Calculated properties

With r²SCAN, we obtain for the 237Np Mössbauer spectrum of GaNpSn2Br8 [P2/m] a Np isomer shift relative to NpAl2 of 29 mm/s.